DFT results

Within PBEsol, quasi-harmonic to first order, Mn6Ga2C [P4/mmm] (remark: relaxed again to a c axis 7% shorter than its try's) is found to have an average linear thermal expansion coefficient at 300 K (PBEsol) of 8.38 ppm/°C, a PBEsol mean coefficient of linear thermal expansion (CLTE) between 300 and 1000 K of 8.8 ppm/°C, an average Grüneisen parameter at 300 K (PBEsol) of 1.15 and a PBEsol thermal pressure coefficient at 300 K of 3.81 MPa/K.
Ni3In [P6_3/mmc, No. 194] was studied in PBEsol, quasi-harmonic to first order, where its average linear thermal expansion coefficient at 300 K (PBEsol) equals 12.6 ppm/°C, its PBEsol mean coefficient of linear thermal expansion (CLTE) between 300 and 1000 K equals 13.3 ppm/°C, its average Grüneisen parameter at 300 K (PBEsol) equals 2.01 and its PBEsol thermal pressure coefficient at 300 K equals 6.44 MPa/K.
Within PBEsol, quasi-harmonic to first order, LaMg2Ni9 [R-3m, No. 166] is found to have an average linear thermal expansion coefficient at 300 K (PBEsol) of 11.4 ppm/°C, a PBEsol mean coefficient of linear thermal expansion (CLTE) between 300 and 1000 K of 12.4 ppm/°C, an average Grüneisen parameter at 300 K (PBEsol) of 1.63 and a PBEsol thermal pressure coefficient at 300 K of 4.88 MPa/K.
Within PBEsol, quasi-harmonic to first order, Nd2NiMnO6 double perovskite is found to have an average linear thermal expansion coefficient at 300 K (PBEsol) of 6.8 ppm/°C, a PBEsol mean coefficient of linear thermal expansion (CLTE) between 300 and 1000 K of 8.3 ppm/°C, an average Grüneisen parameter at 300 K (PBEsol) of 1.19 and a PBEsol thermal pressure coefficient at 300 K of 3.54 MPa/K.
Within PBEsol, quasi-harmonic to first order, Mo3Ir [Pm-3n] is found to have an average linear thermal expansion coefficient at 300 K (PBEsol) of 8.0 ppm/°C, a PBEsol mean coefficient of linear thermal expansion (CLTE) between 300 and 1000 K of 8.4 ppm/°C, an average Grüneisen parameter at 300 K (PBEsol) of 2.68 and a PBEsol thermal pressure coefficient at 300 K of 7.20 MPa/K.
Within PBEsol, quasi-harmonic to first order, Fe5Pd7 [C2/m] is found to have an average linear thermal expansion coefficient at 300 K (PBEsol) of 10.47 ppm/°C, a PBEsol mean coefficient of linear thermal expansion (CLTE) between 300 and 1000 K of 10.9 ppm/°C, an average Grüneisen parameter at 300 K (PBEsol) of 1.99 and a PBEsol thermal pressure coefficient at 300 K of 5.91 MPa/K.
Within PBEsol, quasi-harmonic to first order, ZrFe4Al [F-43m, No. 216] is found to have an average linear thermal expansion coefficient at 300 K (PBEsol) of 7.5 ppm/°C, a PBEsol mean coefficient of linear thermal expansion (CLTE) between 300 and 1000 K of 8.0 ppm/°C, an average Grüneisen parameter at 300 K (PBEsol) of 1.38 and a PBEsol thermal pressure coefficient at 300 K of 4.12 MPa/K.